VF2 (space group P42/mnm), neutral V vacancy, 24-atom cell by PBE -> net spin moment of the cell 19 μB, largest spin moment on one atom 2.633 μB
lead chloride, Te_Cl defect in a sheet, 12.5% Te by LAK -> net spin moment of the cell 1 μB, largest spin moment on one atom 0.381 μB
CaS (space group F-43m), P substituting for S, 1 in 16 by r2SCAN -> net spin moment of the cell 1 μB, largest spin moment on one atom 0.527 μB
LiSbSn2O6 (space group R3), neutral Li-on-Sn antisite (site 1 of 2), 30-atom cell by LDA (remark: doubtful) -> net spin moment of the cell 0.092 μB, largest spin moment on one atom 0.024 μB
MoO3-II (space group P21/m), H substituting for O (site 2 of 3), 1 in 24 by r2SCAN+rVV10 (remark: doubtful: the moment doesn't fit the electron count, so bands are partly filled on this k-mesh) -> net spin moment of the cell 0.556 μB, largest spin moment on one atom 0.068 μB
Sn3PtSe8 (space group P-3m1), V_Se⁰ defect (site 2 of 4), 36-atom cell by LDA (remark: doubtful) -> net spin moment of the cell 0.021 μB
TiSi4C5 (space group R3m), V_C⁰ defect (site 4 of 5), 40-atom cell by PBEsol (remark: doubtful: the moment doesn't fit the electron count, so bands are partly filled on this k-mesh) -> net spin moment of the cell 1.127 μB, largest spin moment on one atom 0.223 μB
GeSi3O8 (space group Cmmm), neutral Si vacancy (site 2 of 2), 24-atom cell by PBE+D3(BJ) (remark: doubtful: the moment doesn't fit the electron count, so bands are partly filled on this k-mesh) -> net spin moment of the cell 3.083 μB, largest spin moment on one atom 0.491 μB
palladium thiophosphate (space group P-3m1), Sn_P defect, 1 in 4 by PBE+D3(BJ) (remark: doubtful: the moment doesn't fit the electron count, so bands are partly filled on this k-mesh) -> net spin moment of the cell 0.707 μB, largest spin moment on one atom 0.147 μB
SnSi3O8 (space group C2/m), V_Si⁰ defect (site 2 of 2), 48-atom cell by r2SCAN+D3(BJ) -> net spin moment of the cell 4 μB, largest spin moment on one atom 0.636 μB
CaPbF4 (space group R-3m), In_Pb defect, under -1% of biaxial strain in the (0001) plane ({111} on the underlying cubic axes), 1 in 4 by PBE -> net spin moment of the cell 1 μB, largest spin moment on one atom 0.826 μB
cubic strontium titanate (space group Pm-3m), H_i⁰ defect, 40-atom cell by PBEsol -> net spin moment of the cell 1 μB, largest spin moment on one atom 0.211 μB
rutile germanium dioxide (space group P4_2/mnm), N_O defect, 1 in 16 by PBEsol+D3 -> net spin moment of the cell 1 μB, largest spin moment on one atom 0.812 μB
iron phosphorus trisulfide, P_Fe⁰ defect in a sheet, 30-atom cell by LDA (remark: doubtful: the moment doesn't fit the electron count, so bands are partly filled on this k-mesh) -> net spin moment of the cell 0.840 μB, largest spin moment on one atom 0.057 μB
Sn3Ge3N8 (space group Pm), C_N defect (site 1 of 8), 6.25% C by LDA -> net spin moment of the cell 1 μB, largest spin moment on one atom 0.734 μB
B20 CoGe (space group P213), neutral Ge vacancy, 32-atom cell by PBEsol (remark: doubtful: the moment doesn't fit the electron count, so bands are partly filled on this k-mesh) -> net spin moment of the cell 3.724 μB, largest spin moment on one atom 0.455 μB
Sc3Ga2AlN6 (space group P3m1), Cd_Ga defect (site 1 of 2), 1 in 6 by PBE (remark: doubtful: the moment doesn't fit the electron count, so bands are partly filled on this k-mesh) -> net spin moment of the cell 0.750 μB, largest spin moment on one atom 0.113 μB
Zr2Sn2S7Se (space group P3m1), Sb substituting for Sn (site 1 of 2), 25% Sb by LDA (remark: doubtful) -> net spin moment of the cell 0.229 μB, largest spin moment on one atom 0.096 μB
NaZnAs (space group P4/nmm), Pb_Zn defect, 1 in 8 by LDA -> net spin moment of the cell 0.000 μB, largest spin moment on one atom 0.000 μB
Mo2SeTe3 (space group P3m1), neutral Mo vacancy (site 1 of 4), 36-atom cell by rVV10 (remark: doubtful) -> net spin moment of the cell 0.496 μB, largest spin moment on one atom 0.039 μB
stannite copper zinc germanium sulfide (space group I-42m), V_Ge⁰ defect, 32-atom cell by PW91 -> net spin moment of the cell 0.006 μB, largest spin moment on one atom 0.000 μB
delafossite AgAlO2 (space group R-3m), Mg substituting for Al, 1 in 7 by PBE -> net spin moment of the cell 1 μB, largest spin moment on one atom 0.073 μB
MgZn4O5 (space group Imm2), Fe_Zn defect (site 2 of 2), 25% Fe by LDA+U -> net spin moment of the cell 4.053 μB, largest spin moment on one atom 3.668 μB
ScInAl2O6 (space group R3), V_In⁰ defect, 40-atom cell by PBE -> net spin moment of the cell 3 μB, largest spin moment on one atom 0.444 μB